Calculated properties

| Formula | Space group | Method | Result |
|---|---|---|---|
| CaIr4B4 | P42/nmc | DFT-r2SCAN | magnitude of C$_{Q}$(B) 0.515 MHz; highest pure quadrupole resonance frequency of boron 0.269 MHz |
| K$_{5}$O$_{2}$Cl | #140 | DFT-r2SCAN | energy separation ΔE to the next valence band 0.00 eV |